DFT results

Crystal	Symmetry	System	Theory	Remark	Result
MgScGaO4	Imma	neutral Ga vacancy, 28-atom cell	vdW-DF2	-	calculated max. energy gap near EF 2.709 eV; calculated ε(lowest unoccupied) − ε(highest occupied) 0.000 eV
trigonal PtSn2S4Se2	P-3m1	neutral missing Pt atom, simulation box of 36 atoms	rev-vdW-DF2	-	calculated ε(lowest unoccupied) − ε(highest occupied) 0.106 eV
InGaAsSb	Pmm2	Sn substituting for Ga, 1 in 8	PBEsol	doubtful	substitution energy E_sub 0.61 eV
orthorhombic Ni2GeSi (110)	Pmm2	9.1 Å thick film	PBE	-	mean distance to the closest neighbouring atom 2.347 angstrom; slab thickness between the outermost nuclei 7.256 angstrom; minimum nearest-neighbour distance 2.286 angstrom